Formula; Symmetry; Theory; Remark; Mixing energy relative to InBr and InCl in the Cmcm structure [meV atom⁻¹]
In4BrCl3; Cm; LDA; doubtful: it includes the strain energy of another functional's geometry; 8.188